Calculated properties

C substituting for S in zinc blende CdS (space group F-43m) (on 1 of 16 sublattice sites) was studied in DFT-r2SCAN, where its substitution energy E_sub equals 6.67 eV.

Bi substituting for Si in Mg2SiTe4 (space group I-42m) (1 in 8) was studied in optB88-vdW (remark: doubtful: it includes the strain energy of another functional's geometry), where its substitution energy E_sub equals 0.73 eV.

As substituting for Si in CaCo2SiGe (space group I4mm) (1 in 5) was studied in MACE-MPA-0 (machine-learned potential), where its substitution energy E_sub equals -0.12 eV.

Within r2SCAN+D3(BJ)-ATM, Au substituting for Li in Li3SrTa4O12 (space group Im-3) (on 1 of 6 sublattice sites) is found to have a substitution energy E_sub of 5.49 eV.

Li substituting for Al (site 2 of 2) in rhombohedral Al4C3 (space group R-3m) (1 in 16) was studied in GAM, where its substitution energy E_sub equals 1.00 eV.

Within DFT-PBEsol, Mo substituting for Lu in M'-LuTaO4 (space group P2/c) (on 1 of 4 sublattice sites) is found to have a substitution energy E_sub of 6.42 eV.

Within r2SCAN+SOC, Zn substituting for Bi in Y2BiO2 (space group I4/mmm) (1 in 5) is found to have a substitution energy E_sub of 1.65 eV.

Ba substituting for La in LaRu2AlO6 (space group Pmn21) (1 in 4) was studied in WC (remark: doubtful: it includes the strain energy of another functional's geometry), where its substitution energy E_sub equals 2.53 eV.